Within r²SCAN, CuScGaPN4 (I-4) is found to have a D_calc of 4.94 g/cm^3, a signed distance to the hull of all other phases (positive above) of 137 meV per atom and a cohesive energy per atom of 4.98 eV per atom.